First-principles data

We ran OFR2 on Lu₃ScB₈ (#191) and found that its calculated band gap is 0.0 eV. When Ga₃BP₄ (#115) ((001) biaxial strain, ε∥ = +2.25%, ε⊥ = 0) is calculated with GW (G0W0 from HSE06), the calculated smallest direct gap is 1.727 eV.